Calculated properties

According to HSE06 hybrid DFT, NaSc2SbO6 (R3) has a ΔHf of -2.69 eV atom⁻¹.
According to DFT-LDA, Co5Pd3 (R3m) (FM) has a magnetic moment per atom of 1.21 μ_B/atom.
At the HISS level, Fe6PtPdNi2 (P4mm) shows a magnetic moment per atom of 2.06 μ_B/atom.
At the r2SCAN meta-GGA level, Fe2GaC (P63/mmc) (remark: not the ground state) shows a ΔHf of 0.11 eV atom⁻¹.
At the PBEsol+DMFT level, TiTa2Si2 (P4/mbm) shows a largest long-lived d-shell local moment in the paramagnetic state of 0.048 Bohr magnetons, a largest equal-time local magnetic moment of any d shell of 1.592 Bohr magnetons and a mass enhancement m*/m of 1.070.
According to PET-OMat-S (machine-learned potential), Ti7Ru (I4/mmm) (remark: without LO-TO splitting) has a highest phonon wavenumber at q = 0 (without LO–TO splitting) of 249 cm⁻¹.
At the r2SCAN+D3(BJ) level, ZrSnPtS6 (P3m1) ((0001)-plane biaxial strain: +0.5%) shows a V/N of 21.5 Å³ per atom.
According to HSE06 hybrid DFT, Ca2ScAgS4 (P2/m) (uniaxially strained by +2.4% along [100], zero transverse strain) has a calculated bandgap energy of 1.59 eV.